DFT-r2SCAN predicts that VS2 [Pa-3] has a calculated band gap of 1.17 eV.
DFT-r2SCAN gives Ca₂InPN₄ [Pmn2₁, orthorhombic] a calculated band gap of 1.29 eV.
DFT-PBEsol gives NbPt [Pmma, orthorhombic] (strained +5.4% in shear between [010] and [001]) a calculated band gap of 0.00 eV. When unstrained NbPt (phase not stated) is measured, the band gap is 0 eV (a metal, no gap).
DFT-HSE06 predicts that Ga₂InNAs₂ [Imm2, orthorhombic] has a calculated band gap of 0.23 eV.
DFT-HSE06 predicts that AgCu₂AsO₄ [Pmn2₁, orthorhombic] has a calculated band gap of 0.59 eV.
DFT-r2SCAN predicts that ordered W₀.₂Mo₀.₈ [R3̄m, rhombohedral] has a calculated band gap of 0.00 eV.
DFT-HSE06 gives ordered In₀.₅GaAl₀.₅O₃ [R3̄, rhombohedral] a calculated band gap of 4.41 eV.
BEEF-vdW gives A-type Y₂O₃ [P3̄m1, trigonal] a calculated band gap of 4.23 eV. In experiments on Y2O3 (cubic, Ia-3), the band gap is 5.6 eV.